DFT results

InGaBi$_{2}$O$_{8}$ in No. 2 by HSE06 hybrid DFT -> calculated smallest valence-to-conduction band gap at the same k-point 1.230 eV, hole effective mass (harmonic mean over directions) 1.491 m_e
Mg$_{4}$As$_{2}$O in No. 139 by r2SCANh -> calculated smallest valence-to-conduction band gap at the same k-point 2.574 eV
Ba$_{2}$Ta$_{2}$O$_{7}$ in No. 74, +3.6% shear strain between [001] and [010] by GW (G₀W₀@HSE06) -> calculated smallest valence-to-conduction band gap at the same k-point 5.174 eV
Mg$_{2}$Cd$_{3}$ZnSe$_{6}$ in No. 115 by HSE06 hybrid DFT -> calculated smallest valence-to-conduction band gap at the same k-point 2.218 eV